Computed values

formula	system	method	remark	result
amorphous SiO2 with 2.1 OSiMe3 and 2.1 OH per nm²	etch step (*O)3Si(OH) + HF(g) → (*O)2SiF(OH) + *OH (HF breaking the Si-O back bond), at the Si that starts bonded to O at 1.60, O at 1.61, O at 1.62 and O at 1.65 Å, whose 1.60 Å bond breaks, 1.45 nm² cell	HSE06-D3(BJ)//r²SCAN+rVV10 with a ωB97M-V cluster correction	not checked against measurements; one patch of a glass that a learned potential made; one site of one small amorphous model	initial-state adsorption energy E_ad (negative for binding) -0.41 eV; reaction energy from separated reactants to product 0.54 eV
Si(111) capped by a monolayer of H, one on each topmost Si	etch step (*Si)GeH2F + HF(g) → *SiH + GeH2F2(g) (HF breaking the last Ge-Si back bond), simulation cell with a 1.15 nm² cross-section parallel to the surface	rev-vdW-DF2//r²SCAN+rVV10	not checked against measurements	binding energy of the reactant on the surface before reaction (negative if bound) -0.38 eV; ΔE (separated reactants → separated products) -0.14 eV; energy of the adsorbed product state with respect to the separated reactants -0.25 eV; desorption energy (E_des) of the gas-phase product 0.11 eV
Si₀.₅Ge₀.₅(100)-(2×1), with one F on each dimer atom	etch step (*Ge)2GeF2 + HF(g) → (*Ge)GeF3 + *GeH (HF breaking the Ge-Ge back bond; once the site has reacted with 1 F2), simulation cell with a 1.22 nm² cross-section parallel to the surface	r²SCAN+rVV10	not checked against measurements; one random arrangement of the alloy	binding energy of the reactant on the surface before reaction (negative if bound) -0.56 eV; reaction energy from the separated reactants to the product -0.11 eV
Cl-terminated Ge(001)-(2×1)	reaction SiH4(g) + Cl* → H* + SiH3Cl(g) (exchange with a surface group; the two bonds swap partners) at a surface Ge atom, cell cross-section 2.56 nm² parallel to the surface	r²SCAN+rVV10	not checked against measurements	pre-reaction adsorption energy, negative when bound -0.12 eV; energy of the separated products relative to the separated reactants -0.24 eV; pre-desorption reaction energy, from separated reactants to adsorbed products -0.38 eV; E_des of the gaseous product 0.14 eV